{"compound": "Ca2Sb2O7", "space_group": "Imma", "system": "Ir substituting for Sb (site 1 of 2), 1 in 8", "method": "DFT-r2SCAN", "remark": "doubtful: differences from other cells or methods may come from unequal k-meshes, smearings or other settings", "largest spin moment on one atom [μB]": 0.973}
{"compound": "Ag5 Cu3", "space_group": "Pmm2", "system": "Au incorporated on the Cu sublattice (Au_Cu) (site 2 of 2), 1 of 12 replaced", "method": "BEEF-vdW", "remark": "doubtful: it includes the strain energy of another functional's geometry", "substitution energy [eV]": -0.2}